Calculated properties

Pt4SeS3 in Pm-3m / BEEF-vdW (remark: doubtful: the cell and its end members may not have kept one structure) / energy relative to the composition-weighted average of PtS and PtSe in their Fm-3m forms 25.67 meV per atom